First-principles data

At the PBE+D4 level, Ga₄AlAs₅ [I-4] shows a hole effective mass (harmonic mean over directions) of 0.101 mₑ.

According to PBEsol, LuScGeSiO₇ [P1] (remark: doubtful) has a hole effective mass (harmonic mean over directions) of 2.739 mₑ.

According to r²SCAN, SrPbLa₄O₈ [Amm2] has a hole effective mass (harmonic mean over directions) of 2.461 mₑ.

At the PBE+D3(BJ) level, a 2D sheet of InGaTe₂ [Pm] (2L) shows a hole effective mass (harmonic mean over directions) of 1.077 mₑ.

According to PBEsol, Al₃GaPBi₂Sb [Cm] (remark: doubtful: the gap is so narrow that the bands may be inverted) has a hole effective mass (harmonic mean over directions) of 0.062 mₑ.

At the PBEsol level, K₈ZnHgP₂As₂ [Pm] (remark: doubtful) shows a hole effective mass (harmonic mean over directions) of 2.078 mₑ.

At the rev-vdW-DF2 level, GeSb₂Se₂Te₂ [R3m] shows a hole effective mass (harmonic mean over directions) of 0.253 mₑ, a Voigt–Reuss–Hill shear modulus of 21.87 GPa, an isotropic Young's modulus in the Voigt–Reuss–Hill (VRH) scheme of 54.55 GPa, an elastic modulus C11 of 79.38 GPa and an elastic modulus C12 of 22.99 GPa.

According to PBE+D3(BJ), Mo₂Se₃Te [Pmc2₁] has a hole effective mass (harmonic mean over directions) of 1.078 mₑ.

At the LDA (VWN) level, a 2D sheet of r-BN (3L) shows a hole effective mass (harmonic mean over directions) of 1.121 mₑ.

According to rev-vdW-DF2, a 2D sheet of β-V₂O₅ (2L) (remark: doubtful) has a hole effective mass (harmonic mean over directions) of 3.480 mₑ.

At the PBE+D3(BJ) level, Na₃I₂Br [P-6m2] shows a hole effective mass (harmonic mean over directions) of 0.863 mₑ.

At the GLLB-SC level, a 2D sheet of In₂ClBr [Amm2] (1L) shows a hole effective mass (harmonic mean over directions) of 0.585 mₑ.

According to LDA, HfSn₂GeO₈ [P2/m] has a hole effective mass (harmonic mean over directions) of 1.650 mₑ.

According to r2SCAN+D4, Na₃LiH₄ [Pm-3m] has a hole effective mass (harmonic mean over directions) of 1.066 mₑ, a Voigt–Reuss–Hill shear modulus of 24.69 GPa, an isotropic Young's modulus in the Voigt–Reuss–Hill (VRH) scheme of 56.37 GPa and a highest Γ-point phonon frequency of the simulation cell of 953.2 cm^-1.

At the PBE level, HfSnSi₂O₈ [I-4m2] shows a hole effective mass (harmonic mean over directions) of 2.349 mₑ, a Voigt–Reuss–Hill shear modulus of 94.19 GPa, an isotropic Young's modulus in the Voigt–Reuss–Hill (VRH) scheme of 243.9 GPa, a highest Γ-point phonon frequency of the simulation cell of 969.1 cm^-1, an E_mix (ref. HfSiO₄ and SnSiO₄, both I41/amd) of -6.242 meV/atom and a Hill-averaged Poisson ratio of 0.295.

At the SCAN level, Hf₂SnSiO₈ [Immm] shows a hole effective mass (harmonic mean over directions) of 1.629 mₑ.

According to LDA, a 2D sheet of molybdomenite (PbSeO₃) (2L) has a hole effective mass (harmonic mean over directions) of 5.491 mₑ.

At the optB88-vdW level, HfTiO₄ [Pmn2₁] shows a hole effective mass (harmonic mean over directions) of 2.012 mₑ.

According to optB88-vdW, a sheet of HfPtS4 [P2/m] (1 layer) (remark: doubtful: the cell's symmetry or starting geometry may have kept it from a lower structure) has a hole effective mass (harmonic mean over directions) of 0.670 mₑ.

According to PBEsol, NaAgCo2O4 [C2/m] (remark: doubtful) has a hole effective mass (harmonic mean over directions) of 3.297 mₑ.

At the PBEsol level, Mg₄SnGeSi₂N₈ [P1] shows a hole effective mass (harmonic mean over directions) of 1.690 mₑ, a Voigt–Reuss–Hill shear modulus of 84.28 GPa, an isotropic Young's modulus in the Voigt–Reuss–Hill (VRH) scheme of 214.4 GPa, a highest Γ-point phonon frequency of the simulation cell of 844.0 cm^-1 and an E_mix (ref. Mg₂GeSiN₄ and Mg₂SnSiN₄, both Pc) of 0.717 meV/atom.

At the PBE+D3 level, a 2D sheet of BiSb₃Se₃Te₃ [Cm] (1L) (remark: doubtful) shows a hole effective mass (harmonic mean over directions) of 0.860 mₑ.

At the vdW-DF-C09 level, TiBrCl [P4/nmm] shows a hole effective mass (harmonic mean over directions) of 1.726 mₑ and a maximum site-projected spin moment of 1.863 Bohr magnetons.

According to r²SCAN, Ga3AlB2P6 [Cm] has a hole effective mass (harmonic mean over directions) of 0.271 mₑ, a Voigt–Reuss–Hill shear modulus of 74.08 GPa, an isotropic Young's modulus in the Voigt–Reuss–Hill (VRH) scheme of 179.9 GPa and a highest Γ-point phonon frequency of the simulation cell of 664.3 cm^-1.